Computed values

underdense amorphous InGaZnO4 of density 4.75 g/cm³, O atom (bonded to 1 In, 1 Ga and 1 Zn at 1.80 to 2.11 Å), quenched, defect-free, sample ID 2 by LAK on r2SCAN geometries (remark: such values missed their lab check; a learned potential made the glass; the sign means little, as η is near 1) -> quadrupole coupling C_Q of ¹⁷O 3.78 MHz